Computed values

1. SiO2 on Si(001) under 1.5% biaxial tension, Si atom (bonded to 3 O at 1.63 to 1.65 Å; 0.0 Å from the defect's centre; 3.6 Å into the amorphous SiO2 from the interface) at a Si dangling bond (backed by three O) (charge 0; spin moment 1 μB; 3.6 Å into the amorphous SiO2 from the interface) in a stack: hybrid DFT (HSE06) (remark: one small model of the interface) intrinsic-atomic-orbital (IAO) charge of Si (ground state) 1.40 e